With r2SCAN, we obtain for Ge2Zr (P6222, #180) an incompressibility of 121 GPa.
Calculations on CoPtPd2 (I-4m2) with MACE-MPA-0 (machine-learned potential) yield an incompressibility of 189 GPa.
With PET-OMat-S (machine-learned potential), we obtain for Pt2S2SeSn (C2/m, #12) an incompressibility of 57 GPa.
Calculations on BiO6SbSc2 (R3, #146) with SevenNet-0 (machine-learned potential) yield an incompressibility of 50 GPa.
Calculations on Sc4O3 (I4/mmm) with MACE-MPA-0 (machine-learned potential) yield an incompressibility of 162 GPa.
Calculations on HfNTa2 (Cmc21, #36) with MACE-MPA-0 (machine-learned potential) (remark: doubtful: it relaxed to a cell whose proportions differ from the given one's by over 8%) yield an incompressibility of 220 GPa.
With PBEsol, we obtain for BCCu2In2Rh4 (I4/mmm, #139) an incompressibility of 203 GPa.
Calculations on Co3Ir3W2 (P-6m2, #187) with PET-OMat-S (machine-learned potential) yield an incompressibility of 297 GPa.
With PET-OMat-S (machine-learned potential), we obtain for Cd2Mg2Te5Zn (Imm2, #44) an incompressibility of 36 GPa.
Calculations on SSe6Sn4Te (P3m1, #156) with rVV10 yield an incompressibility of 34 GPa.
Calculations on BaLiSi (P63/mmc, #194) with MACE-MPA-0 (machine-learned potential) yield an incompressibility of 31 GPa.
With PBEsol, we obtain for Co5Si4W (P4/mmm, #123) an incompressibility of 245 GPa.
With r2SCAN+D3(BJ), we obtain for SnTe2Zn (P3m1, #156) an incompressibility of 25 GPa.
Calculations on Ge2RuY3Zn3 (P-62m, #189) with PBEsol yield an incompressibility of 94 GPa.
With PBEsol, we obtain for Mg2Cd3Te5 (I-4m2) an incompressibility of 39 GPa.
Calculations on AgGaNiSc (P-3m1, #164) with PET-OMat-S (machine-learned potential) yield an incompressibility of 101 GPa.
Calculations on Pb2SnS3 (Pmmn) with PBEsol yield an incompressibility of 54 GPa.
With PET-OMat-S (machine-learned potential), we obtain for PdGe2 (Cmce) an incompressibility of 105 GPa.
With EAM (force field), we obtain for Cu3W (Immm, #71) an incompressibility of 150 GPa.
With rVV10, we obtain for C5H6N2S5 (P-1, #2) an incompressibility of 14 GPa.
Calculations on AuNaTe (P63/mmc, #194) with r2SCAN yield an incompressibility of 36 GPa.
Calculations on Sn6Ge5Si5 (P3m1) with PET-OMat-S+D3(BJ) (machine-learned potential) yield an incompressibility of 45 GPa.
With SevenNet-0 (machine-learned potential), we obtain for Sr4AuCd3 (Pmm2) an incompressibility of 25 GPa.
With HSE06+D3, we obtain for CSe2 (Pa-3, #205) an incompressibility of 3 GPa.